{"formula": "w-BN", "sg": "P63mc", "case": "+2.25% shear strain between [1-100] and [11-20]", "xc": "non-SCC DFTB (tight binding)", "strain energy [meV per atom]": 3.118, "shear stress τ [GPa]": 6.966}
{"formula": "RuFe3Si4", "sg": "R3", "case": "+1% biaxial strain in the (0001) plane, other dimensions held", "xc": "DFT-PBE", "strain energy [meV per atom]": 3.481, "mean biaxial stress (tension positive) [GPa]": 4.859}